Simulation summary

Crystal & Theory & Remark & Result \\
\hline
film of hexagonal Ti3Al (0001) on cubic BeTe (110) & r2SCAN+rVV10 & - & shortest distance across 2.40 Å; interface dipole 0.228 eV \\
film of tetragonal RbAgO (110) on tetragonal SnO2 (101) & r2SCAN+rVV10 & - & work of separation 1.11 J/m²; shortest distance across 2.13 Å; interface dipole -4.32 eV \\
film of cubic Al (111) on cubic AlSb (111)A, fit 4 & r2SCAN+rVV10 & this method failed a lab check: work of separation & work of separation 0.904 J/m² \\
film of cubic Li (110) on orthorhombic Ti2Se (100) & r2SCAN+rVV10 & - & work of separation 1.64 J/m²; shortest distance across 2.54 Å; contact potential -0.531 eV \\